Task: estimate the DFT (r2SCAN) result for Rh12TaSc3 [P4/mmm, No. 123].
Answer: states at Fermi level with spin-orbit coupling 0.87 per eV per atom and cohesive energy with spin-orbit coupling 5.81 eV/atom

Task: estimate the DFT (r2SCAN) result for Sn8Mg3Sr3 [Immm, No. 71].
Answer: wavelength (dip in reflectance) 720 nm and reflectance (dip in reflectance) 58 %

Q: What does r²SCAN+rVV10 give for Pb2LiSbTe4 [P2/m, No. 10]?
A: The volume is 30.9 Å³/atom.

Task: estimate the DFT (r2SCAN) result for SnIn2Mg8 [C2/m, No. 12].
Answer: nearest neighbours (Mg–In) 3.07 Å and nearest neighbours (Mg–Sn) 3.16 Å

Task: estimate the DFT (r2SCAN) result for SnAu8Ag2 [C2/m, No. 12].
Answer: calculated band gap 0.00 eV

Task: estimate the r²SCAN+U+rVV10 result for NaMo6Br13 [P-1].
Answer: calculated least direct gap 2.73 eV

Q: What does DFT (r2SCAN) give for ordered BaMg0.8Zn0.2 [P4/mmm, No. 123]?
A: The states at the Fermi level per eV per atom of its element (Ba 5d) is 1.00 and the states at the Fermi level per eV per atom of its element (Zn 3d) is 0.005.

Q: What does r²SCAN+U+rVV10 give for NiSbO2I [P21/m, No. 11]?
A: The energy above hull is 98 meV/atom, the density is 5.64 g/cm³ and the formation energy with spin-orbit coupling is -0.984 eV/atom.